{"compound": "amorphous In-Ga-Zn oxide (In:Ga:Zn = 1:3:6)", "system": "Zn atom (bonded to 4 O; 3.76 Å from the defect) at interstitial H (charge -1; as H on metal; nearest metals Zn at 1.6 Å, Zn at 1.8 Å, Zn at 2.6 Å, Ga at 2.9 Å and Ga at 3.4 Å)", "method": "HSE06 on r2SCAN geometries", "remark": "such values missed their lab check; a learned potential made the glass; usually not the lowest form at this charge; includes a lasting rearrangement of the glass", "⁶⁷Zn quadrupole coupling C_Q (eQV_zz/h) [MHz]": -23.6}
{"compound": "V_N–H complex near the Si₃N₄/polar GaN interface", "system": "1.2 Å into the amorphous Si3N4 from interface 1, the Ga face, (0001), of GaN against Si3N4", "method": "HISS", "remark": "one site in one model; not checked against measurements", "H binding energy at fixed charge state q = +1 (free-atom reference, positive = bound) [eV]": 2.26, "H binding energy at fixed charge state q = 0 (free-atom reference, positive = bound) [eV]": 3.12, "H binding energy relative to the gas-phase atom (positive when bound, electron chemical potential at the GaN CBM) [eV]": 2.41}
{"compound": "reaction Mo(CH2CHCH2)Cp(CO)2* → Mo(CH2CHCH2)(CO)2* + (Cp)* on Mo(321) precovered with 10.8 NH per nm²", "system": "1.67 nm² cell", "method": "RPBE//rev-vdW-DF2", "remark": "the path may rise further; only an estimate, as no saddle converged", "apparent activation barrier, referenced to the gas-phase reactant [eV]": 3.04}
{"compound": "CH₃CH(CH₃)OH* dissociation to CH₃CH(CH₂)OH* and H* on the Ru(0001) surface at a Cp precoverage of 1.9 nm⁻²", "system": "1.59 nm² cell", "method": "harmonic transition-state theory on rev-vdW-DF2", "remark": "this method missed its lab check on clean surfaces' barriers; any barrier to entering the layer is left out; may be too fast, as any rise to the separated fragments isn't counted", "log10 of the probability of reaction per impinging gas molecule at 300 °C, provided the layer does not block it": -3.7}
{"compound": "InP (indium monophosphide)", "space_group": "F-43m", "system": "substitutional In on the P site at the In-core 90° Shockley partial, Burgers vector 1/6⟨112⟩, line along ⟨110⟩, glide plane (111), core structure: glide set, with the double-period reconstruction, one defect per 16.7 Å of line", "method": "HSE06 on r2SCAN geometries", "remark": "the same calculation in r2SCAN missed its lab check in Si", "defect–dislocation binding energy for q = 0, positive for attraction [eV]": 1.98, "defect–dislocation binding energy for q = +1, positive for attraction [eV]": 2.06}
{"compound": "ordered Hf₀.₅Zr₀.₅O₂", "space_group": "Pc", "system": "Hᵢ–C_O complex, on the O site with 2 Hf + 2 Zr neighbours at a mean 2.19 Å, net spin 1 μB at charge 0 and 0 μB at charge -1, in a metastable form at charge 0", "method": "r2SCAN + one-dimensional multiphonon theory with HSE06 coupling", "remark": "one charge is never the lowest (negative U); such values missed their lab check badly, and real capture can be far faster", "direct multiphonon-emission cross section for conduction-band electron capture at 300 K, q = 0 [cm²]": 1.3e-21}
{"compound": "reaction Ni(iPr-amd)2* → Ni(iPr-amd)* + iPr-amd* on Al/Ni-terminated NiAl(110) precovered with 1.8 CH3CH(CH2)CH3 per nm²", "system": "1.64 nm² cell, iPr-amd: N,N'-diisopropylacetamidinate", "method": "rev-vdW-DF2", "remark": "this method missed its lab check on clean surfaces' barriers; the barrier may be far too high, as the path may not begin at the reactant's lowest pose; the surface itself rearranges; the layer rearranges into a higher form than its reference, and a lower one may exist; any barrier to entering the layer is left out", "apparent activation barrier, referenced to the gas-phase reactant [eV]": -0.17}
{"compound": "N-for-O substitution in a monoclinic HfO₂(010) stack with TiN(001) electrodes on both sides and 3.7 extra O per nm²", "system": "4.3 Å from the electrode's outer plane at interface 1, in the monoclinic HfO2, at a site bonded to 3 Hf, 9.4×10¹³ per cm²", "method": "HSE06 hybrid DFT", "remark": "one site in one model", "Bader electron transfer from the defect to the electrode": -0.37, "N–Hf bond length, the shortest bond of the N atom [Å]": 2.030, "charge state of the N atom by Bader charge partitioning [e]": -1.77}
{"compound": "aqueous conversion of [As(C2H4NO2)2(OH)] (seesaw, singlet, ligand bound by 2 amine N and 1 carboxyl O) to [AsO(C2H4NO2)(C2H5NO2)] (seesaw, singlet, ligand bound by 1 amine N and 2 carboxyl O, protonated at amine N)", "system": "balanced by liquid water; ligand, in any protonation state: glycinate", "method": "PBE0-D3(BJ)/SMD//B3LYP-D4 with no outer waters", "remark": "not checked against measurements", "Gibbs energy change under standard-state conditions at 25 °C [kJ/mol]": -3.7}
{"compound": "entrance-channel complex of the gas-phase W(NH₂)₃Cl₃ + NH₃ → W(NH₂)₄Cl₂ + HCl protolysis", "system": "singlet", "method": "ωB97X-D3(BJ)", "scissile W–Cl bond distance [Å]": 2.47, "W-Cl Mayer bond order (bond broken by the reaction)": 0.79, "scissile H–N bond distance [Å]": 1.01, "H-N Mayer bond order (bond broken by the reaction)": 0.94, "tungsten–nitrogen distance for the bond that the reaction forms [Å]": 2.29, "bond order (Mayer) of the W–N bond formed on going from reactants to products": 0.53}
{"compound": "alpha-quartz silicon(IV) oxide", "system": "Ga_Si–As_Si complex, charge -1, spin 1/2, about C1 symmetry, nucleus: O with 1 Si at 1.62 Å and 1 As at 1.88 Å, 1.88 Å from the atom with the most spin", "method": "PBEsol on HSE06 geometries", "remark": "this charge is never the stable one; the sign means little, as η is near 1", "¹⁷O quadrupolar coupling constant CQ [MHz]": 4.90}
{"compound": "4H-carborundum", "system": "vanadium-on-Si substitution adjacent to a Sc-on-Si substitution, 4H polytype, charge +1, spin 1/2, on the quasi-cubic site of Si and the quasi-cubic site of Si, about C1 symmetry, nucleus: Si with 4 C at 1.86 to 1.88 Å, 1.86 Å from the atom with the most spin, mean of 2 alike", "method": "PBEsol on HSE06 geometries", "remark": "the isotropic part lacks core polarization", "isotropic part of the ²⁹Si hyperfine tensor [MHz]": 14.2, "A_dip(²⁹Si) (A∥ = A_iso + 2A_dip) [MHz]": -0.66}